Calculated properties

HSE06@PBE gives a sheet of BiSbGa2Te6 [#6] (number of layers: 1) a calculated E_g^dir of 0.886 eV. DFT (PBE) predicts that Bi_Si in willemite-II Si3N4 (1-in-12 replacement) has a total spin moment m_s of the cell of 1 μ_B and a largest single-site spin moment (m_max) of 0.134 μ_B. HSE03 predicts that CdBi2O6 [Pmn21] has a calculated bandgap of 0.66 eV. DFT (PBE) gives the (001) surface of AgP2 [P21/c] (14.2 Å film) (remark: doubtful: it includes the strain energy of another functional's geometry) a surface energy γ of 0.96 J m⁻². DFT (PBE) predicts that the (10-10) facet of MgZnO2 [#166] (film 5.3 angstroms in thickness) has a calculated bandgap of 1.10 eV. In the lab, Mg0.5Zn0.5O (alloy) shows a band gap of 4.5 eV (film). MACE-MPA-0 (machine-learned potential) predicts that TaWMo [#156] has a formation energy per atom of -0.10 eV per atom. DFT (PBEsol) predicts that the (110) facet of zinc-blende CdO (film 9.0 angstroms in thickness) has an average nearest-neighbour interatomic distance of 2.141 Å, a vertical distance between the film's topmost and bottommost nuclei of 7.213 Å and a minimum interatomic distance of 2.075 Å. PBE+D3(BJ) predicts that InGaSeTe [R3m] has a V/N of 29.6 Å³ per atom. BLYP predicts that Ca3MgOF6 [Pmn21] (remark: doubtful: it includes the strain energy of another functional's geometry) has a ΔH_mix relative to Mg4OF6 (P42/nmc) and Ca4OF6 (P42/nmc) of 20.09 meV/atom. DFT (PBE) predicts that TiHfCN [#123] has a length of lattice vector a of 3.184 Å, a c lattice constant of 4.413 Å, a mass per unit volume of 9.367 g/cm3, an average nearest-neighbour interatomic distance of 2.206 Å and a minimum interatomic distance of 2.206 Å. DFT (PBE) predicts that a neutral Ge vacancy in Ge [P-3m1] (under +1.5% of biaxial strain in the (0001) plane, 36-atom cell, from the pure elements) (remark: doubtful: it includes the strain energy of another functional's geometry) has an energy of formation of 1.92 eV. Experimentally, Ge (Fd-3m) has a vacancy formation energy of 1.999 eV. DFT (PBE) gives the (010) facet of PdNiGeSi [#11] (film 3.4 angstroms in thickness) a work function Φ of 4.45 eV.